DFT results

| Formula | System | Functional | Remark | Result |
|---|---|---|---|---|
| wurtzite-type CoO(0001) surface with a bridging OH coverage of 5.7 nm⁻² (model of the native oxide of Co) | reaction O-H* + HfCl4 → O-HfCl3* + HCl at a full inhibitor layer of (dimethylamino)trimethylsilane (bound by SiMe3(NMe2) + H* → SiC3H9* + C2H7N; 2.8 per nm²), less one molecule per cell,, 1.40 nm² cell, gas at 10 Pa | transition-state theory on r2SCAN+rVV10 | not checked against measurements; from a constrained structure, not a true saddle; the products lie above the transition state; with estimated vibrations | lg(r<sub>net</sub> / s⁻¹) per site, competing pathways excluded, T = 150 °C -1.5; lg(r<sub>net</sub> / s⁻¹) per site, competing pathways excluded, T = 250 °C 1.8; lg(r<sub>net</sub> / s⁻¹) per site, competing pathways excluded, T = 350 °C 3.8 |
| amorphous HfO2 with 6.7 OH per nm² | reaction O-H* + B2H6 → O-B2H5* + H2, 1.19 nm² cell, gas at 10 Pa | transition-state theory on rev-vdW-DF2//r2SCAN+rVV10 | this method missed its lab check on sticking probabilities; a lower path may exist; one patch of a glass that a learned potential made; other bonds change too | lg(r<sub>net</sub> / s⁻¹) per site, competing pathways excluded, T = 150 °C -1.8; lg(r<sub>net</sub> / s⁻¹) per site, competing pathways excluded, T = 250 °C -1.5; lg(r<sub>net</sub> / s⁻¹) per site, competing pathways excluded, T = 350 °C -1.2; lg(r<sub>net</sub> / s⁻¹) per site, competing pathways excluded, T = 450 °C -1.0 |
| methylated amorphous SiO<sub>2</sub> with 2.8 × 10¹⁴ Si-CH<sub>3</sub>/cm² and 1.4 × 10¹⁴ OH/cm² (SiOCH model) | reaction O-[C3H9Si]* + Co(iPr-amd)2 → O-Co(iPr-amd)* + [C3H9Si]iPr-amd (Co(iPr-amd)2 = bis(N,N'-diisopropylacetamidinato)cobalt) at a full inhibitor layer of (dimethylamino)trimethylsilane (bound by SiMe3(NMe2) + H* → SiC3H9* + C2H7N; 0.7 per nm²), 1.45 nm² cell, gas at 10 Pa | transition-state theory on r2SCAN+rVV10 | not checked against measurements; one patch of a glass that a learned potential made; the slab may have a lower form; with estimated vibrations | lg(r<sub>net</sub> / s⁻¹) per site, competing pathways excluded, T = 150 °C -22.6; lg(r<sub>net</sub> / s⁻¹) per site, competing pathways excluded, T = 250 °C -19.2; lg(r<sub>net</sub> / s⁻¹) per site, competing pathways excluded, T = 350 °C -16.8 |
| bare TiN(100) slab | reaction WCl5 → WCl4* + Cl* at a full inhibitor layer of bis(dimethylamino)dimethylsilane (bound by SiMe2(NMe2)2 → SiC4H12N* + C2H6N*; 1.1 per nm²), 1.78 nm² cell, gas at 10 Pa | transition-state theory on r2SCAN+rVV10 | not checked against measurements; a higher saddle may lie on the way; its electronic state is in doubt; no saddle was found; the product can fall back, so it assumes a further step that takes 1 s; the products lie above the transition state; with estimated vibrations | lg(r<sub>net</sub> / s⁻¹) per site, competing pathways excluded, T = 250 °C -8.0; lg(r<sub>net</sub> / s⁻¹) per site, competing pathways excluded, T = 400 °C -6.2; lg(r<sub>net</sub> / s⁻¹) per site, competing pathways excluded, T = 550 °C -5.1 |
| pristine Cu(110) | reaction Hf(NMe2)4 → C8H23HfN4* + H* (by C-H scission; Hf(NMe2)4 = tetrakis(dimethylamido)hafnium) at a full inhibitor layer of aniline (bound by aniline → C6H6N* + ½ H2; 3.7 per nm²), 1.08 nm² cell, gas at 10 Pa | transition-state theory on rev-vdW-DF2//r2SCAN+rVV10 | not checked against measurements; assumes that the H is carried off; with estimated vibrations | lg(r<sub>net</sub> / s⁻¹) per site, competing pathways excluded, T = 150 °C -14.1; lg(r<sub>net</sub> / s⁻¹) per site, competing pathways excluded, T = 250 °C -12.4; lg(r<sub>net</sub> / s⁻¹) per site, competing pathways excluded, T = 350 °C -11.3 |
| bare W(110) | reaction Hf(MeCp)2Me(OMe) → C14H19HfO* + H* (by C-H scission; Hf(MeCp)2Me(OMe) = methoxo(methyl)bis(methylcyclopentadienyl)hafnium) at a full inhibitor layer of butanethiol (bound by BuSH → C4H9S* + ½ H2; 6.1 per nm²), 1.48 nm² cell, gas at 10 Pa | transition-state theory on r2SCAN+rVV10 | not checked against measurements; from a constrained structure, not a true saddle; the final products' energy is unknown; with estimated vibrations | lg(r<sub>net</sub> / s⁻¹) per site, competing pathways excluded, T = 150 °C -83.3; lg(r<sub>net</sub> / s⁻¹) per site, competing pathways excluded, T = 250 °C -68.2; lg(r<sub>net</sub> / s⁻¹) per site, competing pathways excluded, T = 350 °C -57.9 |
| AlN(0001), with NH2 on three in four of the top Al atoms and NH3 on the rest, carrying the product of Mo(cht)(CO)3 → Mo(cht)(CO)2* + CO | reaction Mo(cht)(CO)2* + H2 → Mo(cht)(CO)(H2)* + CO, 1.00 nm² cell, gas at 10 Pa | transition-state theory on HSE06-D3(BJ)//r2SCAN+rVV10 | not checked against measurements; the ligand could probably leave far faster unaided; the polar slab has an unscreened field; with estimated vibrations | lg(r<sub>net</sub> / s⁻¹) per site, competing pathways excluded, T = 150 °C -18.7; lg(r<sub>net</sub> / s⁻¹) per site, competing pathways excluded, T = 250 °C -14.4; lg(r<sub>net</sub> / s⁻¹) per site, competing pathways excluded, T = 350 °C -11.5; lg(r<sub>net</sub> / s⁻¹) per site, competing pathways excluded, T = 450 °C -9.4 |
| hydroxylated monoclinic ZrO2(-111), with 4.5 bridging OH per nm², carrying the product of O-H* + Mo(MeCp)(CO)2(NO) → O-Mo(CO)2(NO)* + MeCpH | reaction Mo(CO)2(NO)* + H2 → Mo(CO)(NO)(H2)* + CO (with further changes of bonds, with the co-reactant's H-H bond parted), 1.33 nm² cell, gas at 10 Pa | transition-state theory on ωB97M-V//r2SCAN+rVV10 | not checked against measurements; other bonds change too; the reference surface relaxed to a lower form | lg(r<sub>net</sub> / s⁻¹) per site, competing pathways excluded, T = 150 °C -5.2; lg(r<sub>net</sub> / s⁻¹) per site, competing pathways excluded, T = 250 °C -3.6; lg(r<sub>net</sub> / s⁻¹) per site, competing pathways excluded, T = 350 °C -2.5; lg(r<sub>net</sub> / s⁻¹) per site, competing pathways excluded, T = 450 °C -1.8 |
| Mo(110), with half a layer of O in threefold hollows (2×1) | reaction HfCl4 → HfCl3* + Cl* at a full inhibitor layer of (dimethylamino)trimethylsilane (bound by SiMe3(NMe2) → SiC3H9* + C2H6N*; 1.1 per nm²), less one molecule per cell,, 1.82 nm² cell, gas at 10 Pa | transition-state theory on rev-vdW-DF2//r2SCAN+rVV10 | not checked against measurements; from a constrained structure, not a true saddle; the product can fall back, so it assumes a further step that takes 1 s; with estimated vibrations | lg(r<sub>net</sub> / s⁻¹) per site, competing pathways excluded, T = 150 °C 2.9; lg(r<sub>net</sub> / s⁻¹) per site, competing pathways excluded, T = 250 °C 2.4; lg(r<sub>net</sub> / s⁻¹) per site, competing pathways excluded, T = 350 °C 2.0 |
| pristine Ru(0001) | reaction [C4H7O]* + HfI4 → I* + [C4H7O]HfI3* at a full inhibitor layer of butanal (bound by butanal → C4H7O* + ½ H2; 3.8 per nm²), 1.57 nm² cell, gas at 10 Pa | transition-state theory on rev-vdW-DF2//r2SCAN+rVV10 | not checked against measurements; from a constrained structure, not a true saddle; the product can fall back, so it assumes a further step that takes 1 s; the top may be a constrained point on the way into the layer; with estimated vibrations | lg(r<sub>net</sub> / s⁻¹) per site, competing pathways excluded, T = 150 °C -0.9 |
| pristine Pt(111) | reaction Ru(EtCp)(NC4H4) → Ru(NC4H4)* + EtCp* (Ru(EtCp)(NC4H4) = (ethylcyclopentadienyl)(pyrrolyl)ruthenium), 1.07 nm² cell, gas at 10 Pa | transition-state theory on optB88-vdW//r2SCAN+rVV10 | r2SCAN+rVV10 missed its lab check on sticking probabilities; a lower, reacted state exists; crowded by its periodic images; its electronic state is in doubt; with estimated vibrations | lg(r<sub>net</sub> / s⁻¹) per site, competing pathways excluded, T = 150 °C 2.7; lg(r<sub>net</sub> / s⁻¹) per site, competing pathways excluded, T = 250 °C 3.1; lg(r<sub>net</sub> / s⁻¹) per site, competing pathways excluded, T = 350 °C 2.6; lg(r<sub>net</sub> / s⁻¹) per site, competing pathways excluded, T = 450 °C 1.8 |
| a-Si<sub>3</sub>N<sub>4</sub> with an areal density of 4.3 per nm² for NH<sub>2</sub> and 4.3 per nm² for NH | reaction N-H* + Ru(EtCp)2 → N-Ru(EtCp)* + EtCpH (Ru(EtCp)2 = bis(ethylcyclopentadienyl)ruthenium) at a full inhibitor layer of (3-aminopropyl)triethoxysilane (bound by APTES → SiC9H22NO3* + H*; 1.7 per nm²), 1.16 nm² cell, gas at 10 Pa | transition-state theory on rev-vdW-DF2//r2SCAN+rVV10 | not checked against measurements; an unconfirmed saddle; its edge-sharing tetrahedra may be unusually reactive; one patch of a glass that a learned potential made; the reference layer relaxed to a lower form; the separated products may be too high; the slab has a lower form; with estimated vibrations | lg(r<sub>net</sub> / s⁻¹) per site, competing pathways excluded, T = 150 °C -24.4; lg(r<sub>net</sub> / s⁻¹) per site, competing pathways excluded, T = 250 °C -20.1; lg(r<sub>net</sub> / s⁻¹) per site, competing pathways excluded, T = 350 °C -17.0 |
| Cu<sub>2</sub>O(100) with 5.6 bridging OH/nm² (model of native copper oxide) | reaction O-H* + hexyne → O-(hexyne·H)* (with one of the surface's O pulled off it and onto the C; hexyne = 3-hexyne), 1.43 nm² cell, gas at 10 Pa | transition-state theory on rev-vdW-DF2//r2SCAN+rVV10 | this method missed its lab check on sticking probabilities; a lower path may exist | lg(r<sub>net</sub> / s⁻¹) per site, competing pathways excluded, T = 150 °C -9.9; lg(r<sub>net</sub> / s⁻¹) per site, competing pathways excluded, T = 250 °C -8.2; lg(r<sub>net</sub> / s⁻¹) per site, competing pathways excluded, T = 350 °C -7.1; lg(r<sub>net</sub> / s⁻¹) per site, competing pathways excluded, T = 450 °C -6.4 |
| amorphous Al<sub>2</sub>O<sub>3</sub> with 7.2 OH per 100 Å² of surface | reaction Si3H8 → SiH(SiH3)2* + H* (with one of the surface's OH pulled off it and onto the Si in the product's settled form, so that the unit has no bond to the surface), 1.11 nm² cell, gas at 10 Pa | transition-state theory on HSE06-D3(BJ)//r2SCAN+rVV10 | r2SCAN+rVV10 missed its lab check on sticking probabilities; a higher saddle may lie on the way; a product has no bond to the surface, and might desorb; includes a surface proton's move; one patch of a glass that a learned potential made; the product can fall back, so it assumes a further step that takes 1 s; the slab has a lower form; with estimated vibrations | lg(r<sub>net</sub> / s⁻¹) per site, competing pathways excluded, T = 150 °C -11.8; lg(r<sub>net</sub> / s⁻¹) per site, competing pathways excluded, T = 250 °C -12.4; lg(r<sub>net</sub> / s⁻¹) per site, competing pathways excluded, T = 350 °C -12.8; lg(r<sub>net</sub> / s⁻¹) per site, competing pathways excluded, T = 450 °C -13.0 |